{"compound": "wurtzite Al0.75Sc0.25N alloyed with Mg and Zr at 4.17% and 4.17% of the cation sites, respectively", "system": "fully relaxed, single Al32Sc12Zr2Mg2N48 SQS", "method": "r2SCAN+rVV10", "density [g/cc]": 3.471, "effective polar phonon frequency perpendicular to the c axis [cm^-1]": 611, "effective polar phonon frequency along c [cm^-1]": 495}
{"compound": "unsupported 6-cation-layer ZrO2 (100) slab cleaved from the antipolar Pbca phase", "system": "HCl adsorbed on both surfaces at 2 per 27 Å² each, indexed to lattice parameters 10.1, 5.3 and 5.1 Å", "method": "r2SCAN+rVV10", "remark": "not checked against measurements", "average cation Bader charge in cation layer 1 from the surface (averaged over both surfaces) [e]": 2.63, "average cation Bader charge in cation layer 2 from the surface (averaged over both surfaces) [e]": 2.68, "average cation Bader charge in cation layer 3 from the surface (averaged over both surfaces) [e]": 2.68}
{"compound": "amorphous WO3 with 4.1 OH per nm² (a model of tungsten's native oxide)", "system": "reaction O-[C4H13NSi]* + HfCl4 → O-HfCl3* + [C4H13NSi]Cl at a full inhibitor layer of bis(dimethylamino)dimethylsilane (bound by SiMe2(NMe2)2 + 2 H* → SiC4H13N* + C2H7N; 2.0 per nm²), less one molecule per cell,, 1.46 nm² cell, gas at 10 Pa", "method": "transition-state theory on rev-vdW-DF2//r2SCAN+rVV10", "remark": "not checked against measurements; an upper limit; assumes that the by-product leaves freely; one patch of a glass that a learned potential made; the final products' energy is unknown; the product isn't quite the equation's; with estimated vibrations", "log10 of net reaction events per site per second at 150 °C, disregarding competing reactions": -24.8, "log10 of net reaction events per site per second at 250 °C, disregarding competing reactions": -17.6, "log10 of net reaction events per site per second at 350 °C, disregarding competing reactions": -12.8}
{"compound": "gaseous ReOF", "system": "name: fluorooxorhenium", "method": "ωB97X-D3(BJ)", "Hirshfeld charge of the rhenium atom [e]": 0.46, "Hirshfeld charge of the oxygen atom [e]": -0.26, "Hirshfeld charge of the fluorine atom [e]": -0.20, "Hirshfeld spin density on Re": 1.98, "Hirshfeld spin density on O": -0.03, "Hirshfeld spin density on F": 0.04}
{"compound": "amorphous mixed oxide of indium, gallium and zinc in the atomic proportions 2:1:1", "system": "Ga atom (neighbours O at 1.84, 1.86 and 1.94 Å; H at 1.58 Å; nearest metal Zn at 2.85 Å; 1.58 Å from the defect) at an O vacancy holding two H (charge 0; as two H on metals; the missing O was bonded to 1 In, 1 Ga and 1 Zn; nearest metals Zn at 1.5 Å, Ga at 2.0 Å, In at 2.2 Å, Ga at 2.8 Å and Zn at 3.7 Å)", "method": "HSE06 on r2SCAN geometries", "remark": "such values missed their lab check; a learned potential made the glass; the sign means little, as η is near 1", "⁷¹Ga quadrupole coupling C_Q (eQV_zz/h) [MHz]": -21.3, "electric-field-gradient (EFG) asymmetry η": 0.93}
{"compound": "splitting of Si(OH)2F-OSi(OH)3 (model cluster for SiO2) at its Si–O bond by aqueous HF with two etchant molecules taking part", "system": "3 extra explicit H2O, [preassociated etchant] = 1 M, associative mechanism", "method": "LC-ωPBE-D3(BJ)/SMD//B3LYP-D4", "remark": "this method missed its lab check; in ωB97M-V/SMD it lies below a neighboring minimum, so is no barrier from that side", "G(TS3, Si-O breaking) − ΣG(isolated reactants) at 25 °C [kJ mol⁻¹]": 45.7}
{"compound": "atomic Cl adsorbed on a-SiO2 with 4.1 OH nm⁻²", "system": "coverage of 0.69 × 10¹⁴ cm⁻²", "method": "RPBE-D3//r2SCAN+rVV10", "remark": "the same calculation in r2SCAN+rVV10 missed its lab check; one small patch, and a learned potential made the glass; the surface is metastable, as it has a lower form", "E_slab+ads − E_slab − E_ads,free [eV]": -0.47, "E_ad referenced to 0.5 Cl2 [eV]": 0.83}
{"compound": "bare Mo(110)", "system": "reaction SiCl4 → SiCl3* + Cl* (dissociative adsorption), 1.12 nm² cell", "method": "r2SCAN+rVV10", "d(Si–Cl) at the TS (bond cleaved) [Å]": 2.06, "lower bound on the imaginary vibrational wavenumber of the transition state [cm^-1]": 136}
{"compound": "gas-phase dissociation Si(O)MeCl⁻ → SiMeCl + O⁻", "method": "ωB97M-V//ωB97X-D3(BJ)", "remark": "not checked against measurements", "dissociation energy at 0 K [eV]": 5.55}
{"compound": "wurtzite gallium nitride", "space_group": "P6_3mc", "system": "aluminum-nitrogen pair (Al_Ga–N_i), charge +1, spin 1, about Cs symmetry, nucleus: Ga with 4 N at 1.92 to 1.95 Å, 5.44 Å from the atom with the most spin, mean of 2 alike", "method": "PBEsol on HSE06 geometries", "e²qQ/h for ⁶⁹Ga [MHz]": -6.45, "Voronoi spin population of the atom [electrons]": 0.005}
{"compound": "bare Al(111) slab", "system": "O atom (in C5MoO5; bonded to C; one of 5 alike) of the adsorbed product of the step Mo(CO)6 → Mo(CO)5* + CO*, coverage 0.91 × 10¹⁴ cm⁻²", "method": "RPBE ΔSCF on r2SCAN+rVV10 geometries", "remark": "not checked against measurements; the product may have lower forms", "O 1s XPS chemical shift (work function of the adsorbate-free surface added) from O bound to C in gas-phase molybdenum hexacarbonyl [eV]": -2.93}
{"compound": "EtOH adsorbed on TiN(111), with a full layer of NH in the places of the next N", "system": "1.08 intact molecules per nm²", "method": "RPA@PBEsol//r2SCAN+rVV10", "remark": "not checked against measurements; an idealized termination", "E_slab+ads − E_slab − E_ads,free [eV]": -0.36}
{"compound": "In2O3 with an amorphous structure", "system": "O atom (bonded to 4 In; 1.93 Å from the defect) at interstitial H (charge +1; as a hydroxyl; nearest metals In at 2.5 Å, In at 2.5 Å, In at 2.6 Å, In at 2.7 Å and In at 2.8 Å)", "method": "r²SCAN", "remark": "such values missed their lab check; a learned potential made the glass", "¹⁷O NMR quadrupolar coupling parameter C_Q [MHz]": 1.65, "electric-field-gradient (EFG) asymmetry η": 0.44}
{"compound": "gas-phase dissociative ionization e⁻ + nOctSH → CH3CH2CH2CH2CH2CH2CH2CH2S⁺ (rearranged) + H + 2 e⁻", "system": "parent molecule: 1-octanethiol", "method": "CCSD(T)//ωB97X-D3(BJ)", "remark": "not checked against measurements", "0 K thermochemical threshold energy [eV]": 10.26}
{"compound": "amorphous mixed oxide of indium, gallium and zinc in the atomic proportions 1:1:2", "system": "Zn atom (neighbours O at 1.86, 1.90 and 1.96 Å; nearest metal Zn at 2.72 Å; 2.11 Å from the defect) at an O vacancy (charge +2; the missing O was bonded to 2 In and 2 Zn; nearest metals Zn at 2.1 Å, In at 2.1 Å, In at 2.5 Å, Zn at 2.7 Å and Zn at 3.3 Å)", "method": "r2SCAN ΔSCF", "remark": "not checked against measurements; a learned potential made the glass; without the cell's charged background, about 0.2 eV higher per unit of positive charge", "Zn 2p core-level binding energy shift relative to the Zn average in the defect-free film [eV]": 0.95}
{"compound": "Sc in place of one Al atom in the top plane of the Al/Ni-terminated NiAl(110) surface", "method": "RPBE on rescaled rev-vdW-DF2 geometries", "remark": "the same calculation in rev-vdW-DF2 missed its lab check on pure metals", "substitution energy of Sc for Al relative to bulk Sc and bulk Al [eV]": -0.22, "segregation energy relative to the equivalent site 4.2 Å below the surface (negative if this site is favored) [eV]": -0.79}